{"compound": "cubic Si", "space_group": "Fd-3m, #227", "system": "C_Si at a Lomer edge dislocation, Burgers vector 1/2⟨110⟩, line along ⟨110⟩, glide plane (001), core structure: 5/7 ring, one defect per 15.4 Å of line", "method": "DFT (r2SCAN)", "remark": "this method missed its lab check; the crystal between the cell's cores is strongly sheared", "segregation energy to the dislocation with EF at VBM + 0.21 eV, sign chosen so that positive means attraction [eV]": 1.87, "segregation energy to the dislocation with EF at VBM + 0.54 eV, sign chosen so that positive means attraction [eV]": 1.87}